| crystal | space group | case | theory | remark | result |
|---|---|---|---|---|---|
| 4H-SiC | P63mc | S on C's site next to vanadium (V, which isn't a vacancy) on Si's site, 4H polytype, charge 0, spin 3/2, on the quasi-cubic site of C and the quasi-cubic site of Si, about Cs symmetry, nucleus: Si with 4 C at 1.82 to 1.91 Å, 3.14 Å from the atom with the most spin, mean of 2 alike | r2SCAN on HSE06 geometries | the isotropic part lacks core polarization | A_iso(²⁹Si) -28.2 MHz; axial spin-dipolar term b of the ²⁹Si A-tensor (A∥ = a_iso + 2b) -0.70 MHz |
| rock salt Al0.75Sc0.25N with Be on 2.08% of the cation sites and O on 2.08% of the anion sites | - | stress-free, one quasi-random Al35Sc12BeN47O cell | HSE06 on r2SCAN+rVV10 geometries | the same calculation in r2SCAN+rVV10 missed its lab check | energy relative to the wurtzite phase 169.2 meV per formula unit |
| perovskite SrZrO3 with 1 Ca substituting for Zr and 1 O vacancy per 8 formula units | - | lowest-energy configuration found, zero stress, space group P1 | r2SCAN+rVV10 | not checked against measurements | Zr effective coordination number 5.8; largest deviation of Zr from its ideal lattice site 0.20 Å; average length of the bonds to calcium 2.211 Å; smallest nearest-neighbor distance around Ca 2.179 Å; Ca effective coordination number 5; largest deviation of Ca from its ideal lattice site 0.02 Å |
| perovskite-phase SrTiO3 with Ba occupying 6 of the Sr sites and Zr occupying 6 of the Ti sites in 8 formula units | - | one fully relaxed SQS supercell, Cm symmetry, apc ≤ bpc ≤ cpc | PBEsol on r2SCAN+rVV10 geometries | this method missed its lab check | optical dielectric constant ε_opt (E ∥ a) 5.15; bb component of the electronic dielectric tensor 5.15; ε^∞_cc 4.97 |
| GaN (P63mc) at a doping level of 1.2×10²¹ cm⁻³ (2.78% substitution of Ga by In) | - | regularly spaced neutral dopants, constrained to the pristine r2SCAN cell, no SO coupling | TASK on r2SCAN geometries | not checked against measurements | shift of the valence band maximum on doping, referenced to the host atomic cores 0.020 eV; spectral weight PKm(k) of the valence band edge state 97 %; projection of the VBM state onto In 1.4 %; ΔE_CBM (doped minus undoped, host cores aligned) -0.041 eV; remaining spectral weight at the bottom of the conduction band 100 %; fraction of the conduction band edge state on indium 2.1 % |
| an O vacancy in amorphous In-Ta oxide (In:Ta = 5:1) | - | - | DD-PBE0 | a learned potential made the glass; not checked against measurements | site-to-site standard deviation of the minimum single-hop vacancy migration barrier, q = +2 0.34 eV |
| Si-Si scission by F⁻(aq) (Si model cluster: SiF3-SiH2SiH3) | - | microsolvated by 3 extra waters, 1 mol/L etchant, associative route | LC-ωPBE-D3(BJ)/SMD//B3LYP-D4 | this method missed its lab check; no saddle was found, so a constrained structure stands in for it | activation free energy from the separated reactants to the first transition state (Si–F bond formation) at 25 °C 28.9 kJ/mol |
| MoF6(a) → MoF5(a) + F(a) on Si-terminated t-MoSi2(112) predosed to a coverage of 6.5 Cl atoms/nm² | - | surface cell area 1.24 nm² | rev-vdW-DF2 | this method missed its lab check on clean surfaces' barriers; the surface itself rearranges; the layer rearranges into a higher form than its reference, and a lower one may exist; may include a further rebuilding of the surface; any barrier to entering the layer is left out | transition-state energy referenced to the vapor-phase reactant -0.77 eV |
| a 4-atom Nb cluster on hydroxylated α-Al2O3(0001), with 15.3 bridging OH per nm² | - | lowest form found, unreacted with the surface | PBEsol | the same calculation in r2SCAN+rVV10 missed its lab check; rests on an intact structure that is metastable against reacting with the surface; the program warned about an electronic state | average binding energy per atom of the supported cluster, free-atom reference (positive = bound) 4.58 eV |
| N_O point defect close to the interface of amorphous SiO2 on amorphous InGaZnO4 | - | a-InGaZnO4 side of interface 1, d = 6.5 Å | r²SCAN | one site in one model; the glass itself may hold the carrier; includes a wider rearrangement of the stack; a lower state of another sort isn't counted; an unsure charge correction; the same calculation in HSE06 missed its lab check | ε(+5/+4) − E_VBM, a-InGaZnO4 0.82 eV |
| intermetallic Mo3Al | #223 | suspended 0.44 nm diameter [110]-oriented nanowire, wire stoichiometry Al2Mo5, 7 atoms in the 1D unit cell | PBEsol on rescaled r2SCAN geometries | functionals differ widely on its moments | largest atomic moment, m_max 0.41 μB; lowest signed atom-resolved magnetic moment (positive along the largest moment) -0.41 μB; net total of the atom-resolved magnetic moments (7-atom cell) 0.05 μB |
| SiH2I on the Si-terminated tetragonal WSi2(112) surface at an initial W coverage of 18.5 atoms/nm² | - | surface cell area 1.24 nm² | rev-vdW-DF2 | this method missed its lab check on clean surfaces; an adsorbed state may be short-lived; the layer is metastable | ΔEf (vs. SiH4(g), HI(g), H2(g)) -4.03 eV |